Calculated properties

Compound	Case	Method	Remark	Infrared intensity I⊥ (per cell, field perpendicular to the surface plane) [km/mol]
OH-terminated α-cristobalite SiO2(101) with 4.9 single Si-OH groups per nm²	band of the symmetric Mo-Cl stretch of Cl bonded to Mo (one mode per cell) at the reacting site before the step O-MoCl4* + N2H4 → O-MoCl3(NHNH2)* + HCl (earlier: MoCl5 binds at O-H and loses Cl as HCl), slab model with a cell area of 1.6 nm²	PBEsol	not checked against measurements	22
amorphous InGaZnO4 surface with 6.9 OH groups per nm²	band of the Si-H stretch of SiH2 bonded to two O (the higher in wavenumber of 2 such; one mode per cell) at the reacting site after the step O-H* + O-SiH3* → (O)2SiH2* + H2 (earlier: SiH3(NiPr2) binds at O-H and loses NiPr2 as HNiPr2), slab model with a cell area of 1.2 nm²	r2SCAN+rVV10	not checked against measurements; one small patch, and a learned potential made the glass; the product may have lower forms	110